Computed values

HSE06 (partly with r2SCAN force constants) + T-matrix and Boltzmann transport gives Zn_Si in 3C-silicon carbide (q = -2, defect density 1×10²⁰ cm⁻³, without phonon-carrier scattering) (remark: the same calculation in r2SCAN missed its lab check on dopants that give free carriers; the defect's scattering is probably a little low; may not be converged in the phonon mesh) a κ_ph at 300 K for a 20 nm phonon-boundary scattering length of 30.8 W m⁻¹ K⁻¹, a κ_ph at 300 K for a 100 nm phonon-boundary scattering length of 68.6 W m⁻¹ K⁻¹ and a κ_ph at 300 K for a 1000 nm phonon-boundary scattering length of 117 W m⁻¹ K⁻¹. r2SCAN + T-matrix and Boltzmann transport predicts that Sr_Al in alpha-aluminium oxide (1E20 defects/cm3 of charge -1, Sr relaxes away from the ideal site, no phonon scattering by carriers, direction-averaged) (remark: this method missed its lab check on dopants that give free carriers) has a lattice thermal conductivity at 300 K with defect scattering from the mass difference only of 32.4 W m⁻¹ K⁻¹. r2SCAN + T-matrix and Boltzmann transport predicts that Er on C's site in C [Fd-3m] (charge -1, no free-carrier scattering) (remark: this method missed its lab check on dopants that give free carriers) has a phononic thermal conductivity at 300 K with 1 × 10¹⁷ defects per cubic centimeter of 2240 W m⁻¹ K⁻¹, a lattice component of the thermal conductivity at 300 K with 1 × 10¹⁸ defects per cm³ of 2040 W m⁻¹ K⁻¹, a phonon thermal conductivity at 300 K and a defect density of 1 × 10¹⁹ cm⁻³ of 1310 W m⁻¹ K⁻¹, a κ_L at 300 K with 1 × 10²⁰ defects/cm³ of 350 W m⁻¹ K⁻¹ and a lattice thermal conductivity κ_L (300 K, 1e21 defects/cm³) of 57.8 W m⁻¹ K⁻¹.